gas-phase dissociation GeH2(NMe2)2 → GeH2(NMe2) + NMe2 by CCSD(T)//ωB97X-D3(BJ) (remark: not checked against measurements) -> BDE at 0 K 3.10 eV
Si0.5Ge0.5(001)/SiO2 heterostructure with the Si0.5Ge0.5 epitaxially strained to Si, O atom (bonded to 2 Si at 1.62 Å with an angle of 148°; 2.4 Å from the defect's centre; 5.5 Å into the amorphous SiO2 from the other interface) at an O vacancy (charge 0; 4.5 Å into the amorphous SiO2 from the interface) in a stack by PBEsol ΔSCF on HSE06 geometries (remark: atoms' shifts narrowly missed their lab check; one small model of the interface; the alloy is an ordered stand-in) -> ΔBE (O 1s, same atom, with defect minus without) -0.11 eV, O 1s ΔBE, initial-state part (with defect minus without, same atom) 0.14 eV, final-state (screening) contribution to the O 1s binding energy shift relative to the same atom in the defect-free structure -0.25 eV
Mo (space group Im-3m), randomly placed W atoms on Mo sites, 6.0 per 100 lattice sites by PBEsol -> atomic RMSD from ideal lattice sites 0.00 Å, largest principal lattice strain in any cell vs. the perfect crystal at the same volume (±2 points) 0.1 %
cubic CHf (space group #225), Zn solute, rich limits from the elemental reference phases or the onset of spontaneous vacancy formation, neglecting secondary compound phases by RPBE on r²SCAN geometries (remark: not checked against measurements) -> Q_int (equilibrium, Hf-rich, from the most stable site) 5.39 eV, Q_int (equilibrium, C-rich, from the most stable site) 4.27 eV
a-InZnO (In:Zn = 1:5), O atom (bonded to 1 In and 3 Zn; 3.62 Å from the defect) at interstitial H (charge -1; as a hydroxyl; nearest metals Zn at 2.4 Å, Zn at 2.6 Å, Zn at 2.7 Å, Zn at 2.9 Å and Zn at 3.0 Å) by LAK on r²SCAN geometries (remark: such values missed their lab check; a learned potential made the glass; it may ionize in a larger cell; metals trap two of the electrons, and in HSE06 such forms are almost never as stable as charge +1) -> C_Q (e²qQ/h) of ¹⁷O 3.08 MHz
OH/H-terminated Si(100)-(2×1) (one of each per dimer, all OH on the same side of the dimer row), band of the Mo-O stretch of O bonded to Mo and Si (mixed with the Si-O stretch of O bonded to Mo and Si; one mode per cell) at the reacting site before the step O-H* + O-MoO2Cl* → (O)2MoO2* + HCl (earlier: MoO2Cl2 binds at O-H and loses Cl as HCl), in-plane cell area of 1.2 nm² by rev-vdW-DF2 -> vibrational frequency in the harmonic approximation 836 cm^-1
pristine Cu2O(111), N atom (bonded to 2 C and Si, and to Cu of the surface) of intact adsorbed SiMe3(NMe2), 0.81 nm⁻² coverage by HSE06 ΔSCF on r²SCAN+rVV10 geometries (remark: not checked against measurements; another termination may be more stable; the surface is metastable, as it has a lower form) -> N 1s CLS (reference: N bonded to 2 C and 1 Si in gaseous TMSDMA) 1.18 eV
alpha-Al2O3 (space group R-3c), Na on Al's site, charge 0, spin 1, about C1 symmetry, nucleus: O with 4 Al at 1.87 to 2.04 Å, 2.17 Å from the atom with the most spin by HSE06 -> isotropic hyperfine parameter a for ¹⁷O -27.4 MHz, ¹⁷O dipolar hyperfine coupling T (A∥ = a_iso + 2T) -25.3 MHz, electric quadrupole interaction constant eQV_zz/h of O-17 -5.40 MHz, electric field gradient asymmetry parameter 0.69, Voronoi atomic spin population ρ 0.301 electrons, PAW-sphere s spin population of the atom 0.009 electrons
fluorinated anatase TiO2(001), with 4.7 terminal F per nm², etch step *TiF + HCl(g) → *TiF-Cl + H (on 1 O) (HCl splitting its H-Cl bond), 1.28 nm² cell by HSE06-D3(BJ)//r²SCAN+rVV10 (remark: not checked against measurements; a higher saddle may lie on the way; the saddle covers only a later part of the step) -> activation barrier relative to the adsorbed state 0.33 eV, ETS − E_separated reactants 0.04 eV, overall energy barrier (largest energy rise from any state to any later state) 0.33 eV
Br atom transfer from adsorbed SiBrN(CH3)2 to the Si-terminated Mo5Si3(110) surface, leaving SiN(CH3)2* by rev-vdW-DF2 -> length of the breaking Si-Br bond in the transition state 2.90 Å, absolute value of the transition-state imaginary frequency, frozen slab 78 cm^-1, net atomic Bader charges summed over the adsorbate in the transition state -0.34 e, ZPE correction to Ea,fwd 0.00 eV
B-O5Ta2, cobalt substitutional on tantalum by DD-RSH-CAM (remark: this method missed its lab check on levels) -> photoluminescence linewidth at 300 K for recombination of a valence-band hole with the defect in charge state -3 0.75 eV
La on Ti's site in amorphous Ti38B25N37, mean over sites by RPBE on r²SCAN geometries (remark: not checked against measurements; a learned potential made the glass) -> energy of substitution with La and Ti chemical potentials taken from the bulk elements 1.97 eV